## defect chalcopyrite HgAl2Se4 (I-4)
DFT (PBEsol) results
unit-cell edge length a: 5.736 Å
c-axis length: 10.78 Å
theoretical density: 5.340 g cm⁻³
avg. NN distance rNN: 2.444 Å
d_min(Se–first shell): 2.407 Å
maximum distance from Se to its first-shell neighbors: 2.658 Å
experiment: a = 5.69, c = 10.7 Å (defect chalcopyrite, 298 K); HgAl2Se4 (spinel, Fd-3m): density 6.06 g/cm³ (metastable high-pressure phase, X-ray density)

## Mg2TiSiO6 (#148), 0% unlike-species pairs, R-3 ordering
rigid-ion Morse (force field) results
volume: 10 Å3/atom

## ReTiMo2Te8 (#25), +2.25% shear, axes [100] and [010]
rVV10 results
density of states within about 0.4 eV of the Fermi energy: 0.603 states/eV per atom
strain energy per atom: 0.882 meV atom⁻¹
shearing stress (τ): 0.350 GPa

## cubic SrTiO3 (#221), +1.2% [111] uniaxial strain
rigid-ion Morse (force field) results
strain energy per atom: 1.617 meV atom⁻¹
uniaxial stress (tension positive): 3.568 GPa